Q: What does hybrid DFT (HSE06) give for tetragonal HfZrSi in I4/mmm, No. 139 (remark: doubtful: it includes the strain energy of another functional's geometry)?
A: The heat of formation is -0.70 eV per atom.

Task: estimate the DFT (r2SCAN) result for monoclinic Al₈Ni₄CoTi in P2/m, No. 10.
Answer: heat of formation -0.56 eV per atom

Task: estimate the DFT (r2SCAN) result for rhombohedral Bi₄Au₃AgO₈ in R-3m, No. 166.
Answer: heat of formation -0.74 eV per atom

Q: What does DFT (PBEsol) give for rhombohedral Ga₄B₃Sb₇ in R3, No. 146?
A: The heat of formation is 0.17 eV per atom.

Task: estimate the DFT (PBEsol) result for tetragonal Sr₂OPo in P4/nmm, No. 129.
Answer: heat of formation -2.17 eV per atom

Q: What does DFT (r2SCAN) give for tetragonal Pt₄W in I4/m, No. 87?
A: The heat of formation is -0.27 eV per atom.

Q: What does r2SCAN+rVV10 give for orthorhombic Al₆Pd₂CaSr in Amm2, No. 38?
A: The heat of formation is -0.56 eV per atom.

Task: estimate the DFT (PBEsol) result for monoclinic Pb₂GeF₈ in C2/m, No. 12.
Answer: heat of formation -2.42 eV per atom

Q: What does rVV10 give for orthorhombic NiOBr in Pmmn, No. 59?
A: The heat of formation is -0.76 eV per atom.

Task: estimate the DFT (PBEsol) result for C15 TaV2 in Fd-3m.
Answer: heat of formation -0.11 eV per atom

Q: What does DFT (r2SCAN) give for La2C2N4O in C2/c?
A: The heat of formation is -1.54 eV per atom.

Q: What does DFT-LDA give for cubic FeGaV₆ in Pm-3, No. 200 (remark: doubtful: it includes the strain energy of another functional's geometry)?
A: The heat of formation is -0.22 eV per atom.

Q: What does DFT (r2SCAN) give for trigonal Ga₃InAs₃Sb in P3m1, No. 156?
A: The heat of formation is -0.33 eV per atom.

Q: What does MACE-MPA-0 (machine-learned potential) give for monoclinic YTeS in Cm, No. 8?
A: The heat of formation is -1.38 eV per atom.

Task: estimate the hybrid DFT (HSE06) result for SrCaLa2Ag2S6 in Pm.
Answer: heat of formation -1.77 eV per atom

Q: What does SevenNet-l3i5 (machine-learned potential) give for tetragonal AlCoFe₆ in P4/mmm, No. 123?
A: The heat of formation is -0.17 eV per atom.

Q: What does DFT (r2SCAN) give for In4Al2P3As3 in P3m1?
A: The heat of formation is -0.44 eV per atom.

Q: What does RPA@r2SCAN give for YCu3B2 in P6/mmm?
A: The heat of formation is 0.05 eV per atom.

Task: estimate the MS1 result for FeSn4 in P4/mcc.
Answer: heat of formation 0.04 eV per atom

Task: estimate the revTPSS result for monoclinic Hg₂SeTe in Cm, No. 8 (remark: doubtful: it includes the strain energy of another functional's geometry).
Answer: heat of formation -0.11 eV per atom

Task: estimate the DFT (PBEsol) result for Mn2GaS4 in Fd-3m (remark: not the ground state).
Answer: heat of formation -0.59 eV per atom

Task: estimate the DFT (r2SCAN) result for orthorhombic MnCd₂PN₄ in Fmm2, No. 42.
Answer: heat of formation -0.22 eV per atom

Task: estimate the DFT-LDA result for tetragonal Al₇Cu₂Co₅ in P4/mmm, No. 123 (remark: doubtful: it includes the strain energy of another functional's geometry).
Answer: heat of formation -0.56 eV per atom

Q: What does DFT (PBEsol) give for tetragonal Ga₄CuMn₅ in P4/mmm, No. 123?
A: The heat of formation is 0.01 eV per atom.